Calculated properties

We ran HSE06 on rhombohedral BiAlO$_3$ and found that its calculated band gap is 4.0 eV.

We ran PBE on tetragonal CaMgTa$_2$N$_4$ (space group No. 119) and found that its volume is 11 A^3/atom.

We ran PBE on BaFe2SnO6 (space group P4/mmm) (on the lattice of PbFe2SnO6) (remark: doubtful) and found that its near-Fermi-level density of states (DOS, window half-width ≈ 0.2 eV) is 0.389 states/eV per atom.

We ran PBE on monoclinic K$_2$LaAlTe$_4$ (space group No. 12) and found that its G$_{Hill}$ is 14.84 GPa, its E$_{Hill}$ is 37.43 GPa, its Hill-averaged Poisson ratio is 0.261, its speed of sound (longitudinal, polycrystalline) is 3.247 km/s and its S-wave velocity of the polycrystalline material is 1.845 km/s.

Experiment gives Ti (Im-3m) a density of 4.35 g/cm³ (β (bcc)) and a = 3.3 Å (β (bcc)). We ran PBEsol on Ti (space group Im-3m) and found that its mass density is 4.806 g/cm3, its mean nearest-neighbour (NN) spacing is 2.780 Å, its cell length a is 3.210 Å and its shortest distance between titanium and a neighbouring atom is 2.780 Å.

When tetragonal Ti$_2$CO$_2$ (space group No. 119) (-2.4% biaxial strain in the (110) plane) is calculated with PBE+D3(BJ), the cell length a is 3.268 Å, the cell parameter along the c axis is 11.43 Å, the mass density is 3.807 g/cm3, the mean nearest-neighbour (NN) spacing is 1.877 Å, the minimum first-shell distance around Ti is 1.838 Å and the maximum distance from Ti to its first-shell neighbors is 2.035 Å.

When a 2D sheet of Ge$_2$CO$_2$ (+3% biaxial strain in its plane) is calculated with PET-MAD-S 1.6 (machine-learned potential), the lowest Γ-point phonon frequency excluding acoustic modes (imaginary reported as negative) is 175.1 1/cm.

We ran PBE on tetragonal PbTiO3 (space group P4mm) (+2.4% uniaxial strain along [100]) and found that its strain-induced change in total energy is 2.918 meV per atom and its uniaxial stress (+ tensile, − compressive) is 2.784 GPa.